Formula & Symmetry & System & Method & Remark & Result \\
\hline
CHCN* on NiSi(010) (Ni/Si termination, cell with b < a < c) & - & - & r2SCAN+rVV10//rev-vdW-DF2 & the same calculation in rev-vdW-DF2 missed its lab check & formation energy referenced to gas-phase CH$_4$, NH$_3$ and H$_2$ 3.30 eV \\
As$_3$Mo$_2$ & C2/m & r2SCAN-relaxed structure, b < c < a & LAK + Boltzmann transport with a constant mean free path & not checked against measurements & transverse ordinary magnetoresistance Δρ/ρ$_0$ (three-axis mean, B × mean free path = 100 T·nm) 2.6 %; transverse ordinary magnetoresistance Δρ/ρ$_0$ (three-axis mean, B × mean free path = 1000 T·nm) 75 %; ordinary (orbital) longitudinal magnetoresistance averaged over three axes at a field–mean-free-path product of 100 T nm 1.3 %; ordinary (orbital) longitudinal magnetoresistance averaged over three axes at a field–mean-free-path product of 1000 T nm 27 % \\